* orthorhombic Ag2FBr in Amm2, orthorhombic: DFT (PBEsol) formation energy -0.57 eV per atom
* trigonal Ga3B3N4As2 in P3m1, trigonal: rev-vdW-DF2 density 4.947 g/cm³, mean distance to the nearest neighbour 1.924 Å, lattice constant a 2.777 Å, lattice constant c 22.49 Å, mean distance from the As site to its first shell of neighbours 2.841 Å
* CdIn2Se4 in P-42m, +6.75% shear strain between [110] and [001]: DFT (PBEsol) (remark: doubtful) mean electronic relative permittivity 8.376, long-wavelength refractive index (mean over directions) 2.894
* trigonal ordered Hf0.5Zr0.5SSe in P-3m1, trigonal: PBE+D3(BJ) lowest optical phonon at the zone centre (negative if imaginary) 28.74 cm⁻¹